Computed values

* monoclinic HfO2 (P21/c), Y_Hf–H_i complex, overall spin moment 0 μB when the defect charge is 0, 1 μB when it is -1: DD-r2SCAN (remark: one charge is never the lowest (negative U); the host also self-traps holes; such values missed their lab check) vertical emission energy for recombination of a valence band hole with the defect in charge state -1 4.99 eV